DFT (r2SCAN) run on CsNa2PS4 (I-42m, No. 121) finished: density = 2.57 g/cm³, energy above competing phases = 17 meV/atom, cohesive energy = 3.35 eV/atom
DFT (r2SCAN) run on Os2O3Cl2 (Pmmm) finished: formation energy = -0.78 eV per atom
DFT (PBEsol) run on BaIn6 (Cmmm) finished: formation energy = -0.23 eV per atom
DFT (r2SCAN) run on FeSSb (P21/c, No. 14) finished: formation energy = -0.25 eV per atom
r2SCAN+rVV10 run on H4MgSc (P4/mmm, No. 123) finished: formation energy = -0.47 eV per atom
hybrid DFT (HSE06) run on AgLuSe2 (R-3m, No. 166) finished: formation energy = -1.33 eV per atom
DFT (r2SCAN) run on calcium nitride (Ca3N2) (Pbcn, No. 60) finished: density = 2.83 g/cm³, energy above competing phases = 32 meV/atom, cohesive energy = 4.09 eV/atom [experimental value: Ca3N2 (Ia-3): density = 2.6 g/cm³ (298 K)]
hybrid DFT (HSE06) run on silver indium telluride (AgInTe2) (Pmc21, No. 26) finished: calculated band gap = 0.77 eV [experimental value: AgInTe2 (chalcopyrite, I-42d): band gap = 0.96 eV]
a symmetry test for piezoelectricity run on Li2AlCl5 (P-1) finished: size of the longitudinal piezoelectric coefficient d along c = 0.0 pC/N, largest coupling of a longitudinal thickness vibration = 0.0 %, largest longitudinal piezoelectric strain coefficient = 0.0 pC/N, largest longitudinal piezoelectric stress coefficient = 0.00 C/m², largest transverse coefficient e31,f of a clamped film = 0.00 C/m², largest longitudinal piezoelectric voltage coefficient = 0 mV m/N
DFT (PBEsol) run on HgNa2Sr2 (I4/mmm, No. 139), wavelength: 633, thickness: 10 finished: least plasma energy over polarisations = 3.25 eV, ratio of the second-greatest to the greatest of the three principal plasma energies = 0.85, reflectance at 633 nm = 77 %, plasmonic quality −ε1/ε2 at 633 nm = 2.10, lightness L* = 87, redness a* = 3
r2SCAN with spin-orbit coupling run on MgN2Zr (P-6m2, No. 187) finished: spin splitting at the valence edge in r2SCAN = 0.000 meV, Rashba coefficient of the valence edge in r2SCAN = 0.00 eV Å, spin splitting at the conduction edge in r2SCAN = 67 meV, valley splitting of the valence edge in r2SCAN = 0.000 meV
r2SCAN+rVV10 run on P2S6Sn (R3, No. 146) finished: volume = 22.6 Å³ per atom